First-principles data

| crystal | symmetry | case | theory | remark | result |
|---|---|---|---|---|---|
| V3S2 | I4/mmm | - | MS-B86bl | - | density of states within about 0.2 eV of the Fermi energy 0.672 states/eV per atom |
| (10-11)-oriented V7W6 surface | R-3m | 8.4-Å-thick slab | GGA-PBEsol | - | work function φ 4.37 eV |
| Y3Te2S2 | C2/m | - | GGA-PBEsol | - | atomic volume 26.7 Å³/atom |
| IrCo6 | P-6m2 | - | GGA-PBEsol | - | density of states within about 0.4 eV of the Fermi energy 1.095 states/eV per atom; degree of spin polarisation around EF -26.68 %; highest spin magnetic moment among all atomic sites 1.675 μ_B |
| (11-20)-oriented IrB3 surface | P-6m2 | 4.4-Å-thick slab | HSE06 hybrid DFT | - | theoretical bandgap 0.00 eV |
| (1 1 0)-oriented HfZr4C4N surface | I4/mmm | 9.3-Å-thick slab | HISS | - | density of states within about 0.2 eV of the Fermi energy 0.119 states/eV per atom |
| CoPtNi3Cu2Al7 | Amm2 | - | r2SCAN meta-GGA | - | total magnetic moment per atom 0.06 μ_B/atom |
| (1 0 0)-oriented VCoNi2Si5 surface | Imm2 | 7.6-Å-thick slab | GGA-PBEsol | - | density of states within about 0.2 eV of the Fermi energy 0.382 states/eV per atom |
| L12 TaRh3 | - | substitutional antimony on the rhodium site, sublattice concentration 1/24 | optB88-vdW | - | density of states within about 0.4 eV of the Fermi energy 0.543 states/eV per atom |
| pyrite-type PbO2 | Pa-3 | Mg substituting for Pb, 12.5% Mg | GGA-PBEsol | - | M_tot per cell 2.031 μ_B; highest spin magnetic moment among all atomic sites 0.249 μ_B |
| Au3SnP7 | P2_1/m | substitutional aluminum on the tin site, sublattice concentration 1/4 | PET-OMat-S (machine-learned potential) | - | ΔE_sub -0.92 eV |
| Ag3Cu | P4/nmm | (100) surface, 5.7 Å film | r2SCAN meta-GGA | - | surface formation energy 1.14 J/m² |
| NaIn2BiI6 | R3 | - | N12 | doubtful: it includes the strain energy of another functional's geometry | formation energy per atom -0.57 eV per atom |
| Sc6Zr2O | C2/m | - | GGA-PBEsol | - | density of states within about 0.2 eV of the Fermi energy 1.397 states/eV per atom; shear modulus (VRH average) 28.72 GPa; VRH-averaged elastic modulus E 76.16 GPa; Poisson's ratio (Voigt–Reuss–Hill average) 0.326; longitudinal sound velocity vl (polycrystalline) 5.123 km s⁻¹; speed of sound (shear waves, polycrystal) 2.603 km s⁻¹ |
| (0001)-oriented Mg3Zr4 surface | P6_3/m | 7.5-Å-thick slab | GGA-PBEsol | - | surface formation energy 1.34 J/m² |
| (1 0 0)-oriented LaAuO3 surface | P2_1/m | 11.4-Å-thick slab | r2SCAN+rVV10 | - | surface formation energy 0.85 J/m² |
| (11-20)-oriented K2Hg2AsSb surface | P3m1 | 9.3-Å-thick slab | vdW-DF3-opt2 | - | ionisation energy 4.08 eV |
| SmRh2B2C | I4/mmm | - | GGA-PBEsol | - | density of states within about 0.2 eV of the Fermi energy 1.576 states/eV per atom; degree of spin polarisation around EF 75.34 %; highest spin magnetic moment among all atomic sites 5.222 μ_B |
| Cd3B2O6 | P-1 | neutral oxygen vacancy defect (site 2 of 6), 44-atom supercell, referenced to the pure elements | MACE-MPA-0 (machine-learned potential) | - | E_f 4.41 eV |
| (0 1 0)-oriented LaCuO3 surface | Ama2 | 6.3-Å-thick slab | r2SCAN meta-GGA | - | electron affinity χ 3.95 eV |
| Ra2ZnBi2 | Ibam | - | r2SCAN meta-GGA | - | electron effective mass 0.55 m_0 |
| BaLaTe2 | P6_3/mmc | neutral lanthanum vacancy defect, 32-atom supercell, referenced to the pure elements | HSE06 hybrid DFT | doubtful: it includes the strain energy of another functional's geometry | E_f 1.95 eV |
| In4AlSb5 | I-4 | Ti substituting for Al, 1 in 4 | BEEF-vdW | doubtful: it includes the strain energy of another functional's geometry | ΔE_sub 0.81 eV |
| Bi2In2Te3S3 | Pm | - | HSE06+D3(BJ) | - | theoretical bandgap 0.85 eV |